First-principles data

Within r²SCAN+U, Li3Co2(PO4)(P2O7) [P1] (element: Li) is found to have a mean binding energy of lithium in the compound of 4.66 eV per atom, an average voltage for full Li extraction of 4.66 V, a relative volume increase over the lattice with all lithium extracted of 2.2 %, an energy above the convex hull of competing phases for the host emptied of all lithium of 107 meV atom⁻¹ and a theoretical gravimetric energy density (Li-ion cathode) of 920 Wh/kg.